DFT results

With DFT-LDA, we obtain for thenardite (Na2SO4) (Fddd) (+3% uniaxial strain along [100]) a largest Na–ligand distance in the first coordination shell of 2.434 Å and a mean ε$_{trans}$ of -0.776 %.

With DFT (PBE), we obtain for Na$_{2}$AgCuO$_{4}$ (Amm2, #38) (biaxially strained by +1.5% in the (100) plane) a largest Na–ligand distance in the first coordination shell of 2.638 Å and a (100) out-of-plane strain of -0.302 %.

Calculations on ordered Na$_{0.5}$Li$_{0.5}$MgF$_{3}$ (Amm2, #38) (at a pressure of 2.5 GPa) with r2SCAN meta-GGA yield a largest Na–ligand distance in the first coordination shell of 2.547 Å and a relative volume change of -3.163 %.

With DFT (PBEsol), we obtain for K3Na3Cu6As4 (Cm) (-1.5% biaxial strain in the (001) plane) a largest Na–ligand distance in the first coordination shell of 3.839 Å and a (001) out-of-plane strain of 1.880 %.